First-principles data

At the PBEsol level, molybdenum diphosphide(010) surface (Cmc21, #36) (22.5 Å film) shows a work function of 4.90 eV.
According to PBEsol, RuNiAl2(110) surface (P4/mmm, #123) (6.3 Å film) has a work function of 4.87 eV.
At the BLYP level, PdNiGe2(010) surface (Pmc21, #26) (12.0 Å film) shows a work function of 4.03 eV.
At the LDA level, RuVO4(010) surface (Cmmm, #65) (13.1 Å film) shows a work function of 6.47 eV.